Relaxed structures from a DFT study of the etch step *MgCl + HCl(g) → *MgCl-Cl + H (on 1 O) (HCl splitting its H-Cl bond; once the site has reacted with 1 HCl) on bare MgO(100)

They can include metastable forms, forms that only their symmetry keeps from distorting, and reference structures, such as a clean host or a free molecule. Many lattices were held, and may come from another functional. Learned potentials proposed many of the starting structures, and made any amorphous part.

A slab (2 Cl, 2 H, 48 Mg and 48 O atoms), relaxed in r2SCAN+rVV10 with the first 32 atoms held:
100
Lattice="11.8655 0 0 0 11.8655 0 0 0 22.5" pbc="T T F"
O 1.464 1.476 6
O 4.431 1.476 6
O 7.397 1.476 6
O 10.364 1.476 6
Mg 2.948 2.96 6.04
Mg 5.915 2.96 6.04
Mg 8.881 2.96 6.04
Mg 11.847 2.96 6.04
O 1.464 4.442 6
O 4.431 4.442 6
O 7.397 4.442 6
O 10.364 4.442 6
Mg 2.948 5.926 6.04
Mg 5.915 5.926 6.04
Mg 8.881 5.926 6.04
Mg 11.847 5.926 6.04
O 1.464 7.408 6
O 4.431 7.408 6
O 7.397 7.408 6
O 10.364 7.408 6
Mg 2.948 8.892 6.04
Mg 5.915 8.892 6.04
Mg 8.881 8.892 6.04
Mg 11.847 8.892 6.04
O 1.464 10.375 6
O 4.431 10.375 6
O 7.397 10.375 6
O 10.364 10.375 6
Mg 2.948 11.859 6.04
Mg 5.915 11.859 6.04
Mg 8.881 11.859 6.04
Mg 11.847 11.859 6.04
Mg 1.483 1.479 8.111
Mg 4.422 1.47 8.124
Mg 7.385 1.486 8.109
Mg 10.365 1.48 8.119
O 2.951 2.962 8.109
O 5.914 2.96 8.112
O 8.88 2.955 8.115
O 11.843 2.958 8.111
Mg 1.468 4.442 8.115
Mg 4.429 4.442 8.112
Mg 7.394 4.442 8.114
Mg 10.365 4.446 8.112
O 2.951 5.921 8.108
O 5.915 5.923 8.11
O 8.879 5.929 8.113
O 11.846 5.926 8.115
Mg 1.469 7.408 8.118
Mg 4.428 7.406 8.113
Mg 7.388 7.4 8.107
Mg 10.374 7.412 8.131
O 2.951 8.885 8.106
O 5.922 8.89 8.111
O 8.894 8.91 8.134
O 11.829 8.901 8.142
Mg 1.47 10.37 8.125
Mg 4.421 10.382 8.117
Mg 7.39 10.375 8.12
Mg 10.378 10.366 8.062
O 8.895 11.841 8.135
O 11.823 11.849 8.126
O 2.948 11.862 8.114
O 5.922 11.86 8.114
Mg 0.063 0.065 10.179
Mg 8.808 0.064 10.189
O 1.467 1.502 10.2
O 4.434 1.479 10.23
O 7.384 1.49 10.225
O 10.362 1.467 10.233
Mg 2.948 2.958 10.192
Mg 5.906 2.963 10.192
Mg 8.878 2.975 10.19
Mg 11.854 2.972 10.188
O 1.464 4.441 10.223
O 4.432 4.442 10.224
O 7.398 4.443 10.226
O 10.363 4.443 10.224
Mg 2.954 5.92 10.189
Mg 5.907 5.922 10.189
Mg 8.882 5.916 10.191
Mg 11.852 5.913 10.195
O 1.496 7.377 10.211
O 4.437 7.406 10.22
O 7.383 7.396 10.221
O 10.354 7.421 10.222
Mg 8.811 8.823 10.187
Mg 2.962 8.895 10.189
Mg 5.897 8.891 10.189
O 1.448 10.378 10.158
O 4.441 10.366 10.207
O 7.404 10.374 10.234
Mg 5.888 11.857 10.193
Mg 0.089 8.804 10.326
Mg 2.949 11.848 10.286
O 10.288 10.429 10.376
H 10.529 10.28 11.327
Cl 11.723 9.475 12.784
H 1.41 10.629 12.869
Cl 2.491 11.453 12.99

A slab (2 Cl, 2 H, 48 Mg and 48 O atoms), relaxed in r2SCAN+rVV10 with the first 32 atoms held:
100
Lattice="11.8655 0 0 0 11.8655 0 0 0 22.5" pbc="T T F"
O 1.464 1.476 6
O 4.431 1.476 6
O 7.397 1.476 6
O 10.364 1.476 6
Mg 2.948 2.96 6.04
Mg 5.915 2.96 6.04
Mg 8.881 2.96 6.04
Mg 11.847 2.96 6.04
O 1.464 4.442 6
O 4.431 4.442 6
O 7.397 4.442 6
O 10.364 4.442 6
Mg 2.948 5.926 6.04
Mg 5.915 5.926 6.04
Mg 8.881 5.926 6.04
Mg 11.847 5.926 6.04
O 1.464 7.408 6
O 4.431 7.408 6
O 7.397 7.408 6
O 10.364 7.408 6
Mg 2.948 8.892 6.04
Mg 5.915 8.892 6.04
Mg 8.881 8.892 6.04
Mg 11.847 8.892 6.04
O 1.464 10.375 6
O 4.431 10.375 6
O 7.397 10.375 6
O 10.364 10.375 6
Mg 2.948 11.859 6.04
Mg 5.915 11.859 6.04
Mg 8.881 11.859 6.04
Mg 11.847 11.859 6.04
O 2.942 0.004 8.123
Mg 1.46 1.473 8.078
Mg 4.434 1.475 8.116
Mg 7.393 1.484 8.103
Mg 10.365 1.474 8.125
O 11.859 2.949 8.126
O 2.944 2.952 8.118
O 5.908 2.96 8.109
O 8.874 2.962 8.101
Mg 1.462 4.444 8.119
Mg 7.396 4.445 8.108
Mg 4.438 4.453 8.101
Mg 10.357 4.451 8.104
O 2.952 5.918 8.11
O 5.913 5.926 8.106
O 8.87 5.923 8.098
O 11.853 5.917 8.106
Mg 1.461 7.412 8.12
Mg 4.43 7.406 8.115
Mg 7.396 7.404 8.107
Mg 10.372 7.413 8.122
O 2.952 8.891 8.113
O 5.919 8.89 8.11
O 8.889 8.908 8.13
O 11.837 8.905 8.144
Mg 4.436 10.366 8.104
Mg 7.401 10.37 8.123
Mg 10.378 10.365 8.091
O 8.889 11.843 8.127
O 5.916 11.858 8.113
Mg 1.449 10.365 8.152
O 11.845 11.858 8.165
Mg 8.813 0.069 10.194
O 1.564 1.531 10.245
O 4.431 1.475 10.226
O 7.378 1.49 10.216
O 10.342 1.501 10.167
Mg 3.019 3.028 10.174
Mg 5.926 2.965 10.188
Mg 8.869 2.975 10.182
Mg 11.769 3.023 10.215
O 1.463 4.424 10.227
O 7.395 4.443 10.215
O 4.446 4.453 10.217
O 10.347 4.454 10.21
Mg 2.952 5.932 10.193
Mg 5.916 5.928 10.188
Mg 8.881 5.92 10.182
Mg 11.838 5.925 10.194
O 1.498 7.37 10.209
O 4.438 7.407 10.221
O 7.382 7.396 10.216
O 10.345 7.386 10.151
Mg 8.831 8.812 10.214
Mg 2.96 8.877 10.198
Mg 5.912 8.887 10.192
O 1.479 10.386 10.209
O 4.45 10.362 10.215
O 7.402 10.375 10.23
Mg 3.017 11.789 10.189
Mg 5.915 11.855 10.192
O 10.279 10.449 10.345
Mg 11.831 11.86 10.346
Mg 0.072 8.773 10.392
H 1.337 1.419 11.238
H 10.451 10.169 11.309
Cl 0.358 0.851 12.675
Cl 11.161 9.057 12.688

A slab (2 Cl, 2 H, 48 Mg and 48 O atoms), relaxed in r2SCAN+rVV10 with the first 32 atoms held:
100
Lattice="11.8655 0 0 0 11.8655 0 0 0 22.5" pbc="T T F"
O 1.464 1.476 6
O 4.431 1.476 6
O 7.397 1.476 6
O 10.364 1.476 6
Mg 2.948 2.96 6.04
Mg 5.915 2.96 6.04
Mg 8.881 2.96 6.04
Mg 11.847 2.96 6.04
O 1.464 4.442 6
O 4.431 4.442 6
O 7.397 4.442 6
O 10.364 4.442 6
Mg 2.948 5.926 6.04
Mg 5.915 5.926 6.04
Mg 8.881 5.926 6.04
Mg 11.847 5.926 6.04
O 1.464 7.408 6
O 4.431 7.408 6
O 7.397 7.408 6
O 10.364 7.408 6
Mg 2.948 8.892 6.04
Mg 5.915 8.892 6.04
Mg 8.881 8.892 6.04
Mg 11.847 8.892 6.04
O 1.464 10.375 6
O 4.431 10.375 6
O 7.397 10.375 6
O 10.364 10.375 6
Mg 2.948 11.859 6.04
Mg 5.915 11.859 6.04
Mg 8.881 11.859 6.04
Mg 11.847 11.859 6.04
Mg 1.468 1.481 8.114
Mg 4.431 1.478 8.112
Mg 7.395 1.48 8.116
Mg 10.364 1.466 8.143
O 2.953 2.965 8.104
O 5.911 2.964 8.106
O 8.88 2.96 8.111
O 11.847 2.96 8.111
Mg 1.467 4.437 8.114
Mg 4.431 4.441 8.109
Mg 7.395 4.437 8.114
Mg 10.364 4.437 8.112
O 2.949 5.925 8.11
O 5.913 5.924 8.109
O 8.881 5.93 8.113
O 11.848 5.931 8.114
Mg 1.476 7.401 8.108
Mg 4.431 7.406 8.112
Mg 7.386 7.399 8.105
Mg 10.365 7.404 8.122
O 2.946 8.887 8.109
O 5.916 8.887 8.107
O 8.902 8.904 8.133
O 11.826 8.907 8.138
Mg 1.466 10.381 8.128
Mg 4.432 10.377 8.109
Mg 7.398 10.383 8.125
Mg 10.361 10.392 8.061
O 8.895 11.84 8.15
O 2.948 11.857 8.107
O 5.915 11.858 8.108
O 11.832 11.837 8.151
O 1.5 1.504 10.189
O 4.431 1.476 10.218
O 7.363 1.505 10.201
O 10.363 1.474 10.212
Mg 2.952 2.96 10.186
Mg 5.909 2.962 10.187
Mg 8.878 2.967 10.194
Mg 11.851 2.964 10.196
O 1.465 4.445 10.223
O 4.431 4.443 10.222
O 7.397 4.446 10.223
O 10.364 4.444 10.223
Mg 2.954 5.919 10.189
Mg 5.909 5.919 10.188
Mg 8.879 5.907 10.19
Mg 11.849 5.906 10.191
O 1.478 7.391 10.224
O 4.432 7.409 10.223
O 7.383 7.39 10.219
O 10.363 7.416 10.236
Mg 0.062 8.827 10.194
Mg 8.801 8.821 10.183
Mg 2.964 8.894 10.188
Mg 5.902 8.894 10.185
O 1.475 10.359 10.206
O 4.433 10.374 10.218
O 7.396 10.357 10.194
Mg 2.964 11.862 10.187
Mg 5.9 11.86 10.19
Mg 0.078 0.077 10.308
Mg 8.782 0.087 10.316
O 10.393 10.303 10.417
H 10.241 10.442 11.374
Cl 8.92 11.549 12.84
Cl 0.143 0.059 12.903
H 10.549 11.835 12.988

A slab (2 Cl, 2 H, 48 Mg and 48 O atoms), relaxed in r2SCAN+rVV10 with the first 32 atoms held:
100
Lattice="11.8655 0 0 0 11.8655 0 0 0 22.5" pbc="T T F"
O 1.464 1.476 6
O 4.431 1.476 6
O 7.397 1.476 6
O 10.364 1.476 6
Mg 2.948 2.96 6.04
Mg 5.915 2.96 6.04
Mg 8.881 2.96 6.04
Mg 11.847 2.96 6.04
O 1.464 4.442 6
O 4.431 4.442 6
O 7.397 4.442 6
O 10.364 4.442 6
Mg 2.948 5.926 6.04
Mg 5.915 5.926 6.04
Mg 8.881 5.926 6.04
Mg 11.847 5.926 6.04
O 1.464 7.408 6
O 4.431 7.408 6
O 7.397 7.408 6
O 10.364 7.408 6
Mg 2.948 8.892 6.04
Mg 5.915 8.892 6.04
Mg 8.881 8.892 6.04
Mg 11.847 8.892 6.04
O 1.464 10.375 6
O 4.431 10.375 6
O 7.397 10.375 6
O 10.364 10.375 6
Mg 2.948 11.859 6.04
Mg 5.915 11.859 6.04
Mg 8.881 11.859 6.04
Mg 11.847 11.859 6.04
Mg 1.476 1.474 8.126
Mg 4.422 1.472 8.122
Mg 7.386 1.487 8.106
Mg 10.373 1.474 8.126
O 2.951 2.965 8.108
O 5.915 2.962 8.108
O 8.877 2.958 8.109
O 11.846 2.961 8.111
Mg 1.469 4.436 8.115
Mg 4.429 4.44 8.111
Mg 7.393 4.44 8.112
Mg 10.366 4.439 8.11
O 2.949 5.924 8.109
O 5.914 5.925 8.111
O 8.88 5.93 8.114
O 11.846 5.929 8.113
Mg 1.477 7.401 8.107
Mg 4.429 7.407 8.114
Mg 7.386 7.4 8.107
Mg 10.365 7.402 8.119
O 2.946 8.886 8.11
O 5.922 8.888 8.111
O 8.897 8.907 8.137
O 11.825 8.9 8.13
Mg 1.47 10.389 8.136
Mg 4.422 10.383 8.118
Mg 7.39 10.375 8.119
Mg 10.375 10.384 8.061
O 8.892 11.837 8.131
O 11.829 11.843 8.147
O 2.947 11.859 8.119
O 5.924 11.858 8.11
Mg 8.81 0.067 10.184
O 1.484 1.514 10.204
O 4.447 1.484 10.212
O 7.384 1.488 10.218
O 10.345 1.471 10.198
Mg 2.954 2.957 10.196
Mg 5.908 2.961 10.187
Mg 8.879 2.968 10.186
Mg 11.852 2.969 10.193
O 1.465 4.448 10.222
O 4.432 4.445 10.223
O 7.398 4.442 10.223
O 10.363 4.442 10.222
Mg 2.953 5.92 10.189
Mg 5.905 5.919 10.189
Mg 8.879 5.907 10.189
Mg 11.853 5.907 10.19
O 1.477 7.389 10.22
O 4.431 7.407 10.223
O 7.384 7.393 10.225
O 10.364 7.414 10.235
Mg 0.059 8.82 10.183
Mg 8.807 8.82 10.19
Mg 2.959 8.9 10.194
Mg 5.895 8.892 10.188
O 1.443 10.351 10.196
O 4.445 10.364 10.202
O 7.407 10.375 10.233
Mg 5.893 11.861 10.188
Mg 0.076 0.092 10.313
Mg 2.968 11.859 10.299
O 10.297 10.312 10.382
H 10.51 10.498 11.331
Cl 11.524 11.533 12.798
H 1.512 11.591 12.937
Cl 2.88 11.706 12.951
